Simulation summary

compound	symmetry	method	separation of the two highest valence bands in the VBM spin channel [eV]
monoclinic In$_3$CrO$_6$	P2$_1$/c	r²SCAN+U	0.00
La3TcO6(BO3)	P63	r2SCAN	0.00
monoclinic calcium copper selenite	C2/c	r2SCAN	0.00
PtCrPaO6	P-31c	r2SCAN	0.14
orthorhombic Ca$_3$ZnP	Pnma	r²SCAN+rVV10	0.00
triclinic K$_2$InTiI$_6$	P1	r²SCAN+U+rVV10	0.01
monoclinic InUBr$_5$	C2/c	r²SCAN+U	0.15
monoclinic Na$_2$CuPd$_2$O$_6$	C2/m	r2SCAN	0.50
cubic K$_2$UTcO$_6$	Fm$\bar{3}$m	r2SCAN	0.50
rhombohedral Co$_3$B$_7$O$_{13}$Cl	R3c	r²SCAN+U	0.01
monoclinic Cs$_2$Rb$_2$RuO$_4$	C2/m	r2SCAN	0.00
Ac3FeGa2O9	P-3m1	r²SCAN+U	0.28